DFT results

## MgTe (001) (P4₂/mnm), MgTe termination above MgTe, from the bulk band edges
HSE results
VBM depth below vacuum: 6.08 eV

## AgScS₂ (P3̄m1), Mn_{Sc} center
r²SCAN with HSE06 band edges results
unpaired-electron count n_unp at a net charge of +1: 3
unpaired-electron count n_unp at a net charge of 0: 4
unpaired-electron count n_unp at a net charge of -1: 5

## BaPt₂Sn₂ (001) (P2₁/m), Ba termination above Sn
r²SCAN results
work function: 1.79 eV

## LiHo₃Ge₂O₈F₂ (C2/c), Hᵢ center, in the growth regime where the defect forms most readily
r²SCAN with HSE06 band edges results
defect formation energy at the valence band maximum (q = +1): -2.52 eV
defect formation energy at the valence band maximum (q = 0): 2.56 eV
defect formation energy at the valence band maximum (q = -1): 5.84 eV